DFT results

According to rev-vdW-DF2, a 2D sheet of 4Ha-TaSe2 (1 layer thick) has a mean density of states in a window of roughly ±0.2 eV centred on E_F of 0.825 states/eV per atom. According to r2SCAN, Y2PdCuAl4 (Amm2, No. 38) has a mean density of states in a window of roughly ±0.2 eV centred on E_F of 0.269 states/eV per atom. According to HSE06, the (001) surface plane of Sc2Ta3C4 (C2/m, No. 12) (t_film = 20.6 Å) has a mean density of states in a window of roughly ±0.2 eV centred on E_F of 0.243 states/eV per atom. At the r2SCAN level, the (11-20) surface plane of Ti2VMoC4 (R3m, No. 160) (t_film = 4.5 Å) shows a mean density of states in a window of roughly ±0.2 eV centred on E_F of 0.447 states/eV per atom. According to r2SCAN, the (110) surface plane of CaY2Ru (P4/mmm, No. 123) (t_film = 4.8 Å) has a mean density of states in a window of roughly ±0.2 eV centred on E_F of 1.011 states/eV per atom. At the HSE06 level, the (10-10) surface plane of EuHgPb (P63mc, No. 186) (t_film = 4.3 Å) (remark: doubtful) shows a mean density of states in a window of roughly ±0.2 eV centred on E_F of 0.468 states/eV per atom. At the HSE06 level, the (101) surface plane of Y5Ru4Ni (P4/mmm, No. 123) (t_film = 9.9 Å) shows a mean density of states in a window of roughly ±0.2 eV centred on E_F of 0.420 states/eV per atom. At the PBEsol level, the (10-11) surface plane of Al4HfZr2C6 (R-3m, No. 166) (t_film = 8.6 Å) shows a mean density of states in a window of roughly ±0.2 eV centred on E_F of 0.296 states/eV per atom.